First-principles data

With DFT-r2SCAN, we obtain for Sc$_4$NiAu$_3$ (space group P4/mmm) a formation energy per atom of -0.75 eV/atom. With DFT-r2SCAN, we obtain for ScMn$_{12}$ (space group I$\bar{4}$m2) a Sc 3d orbital occupancy per atom of 1.9, a normalized first moment of the occupied Sc 3d projected density of states about E$_F$ of -1.89 eV, a Mn 3d orbital occupancy per atom of 5.6 and a normalized first moment of the occupied Mn 3d projected density of states about E$_F$ of -3.37 eV.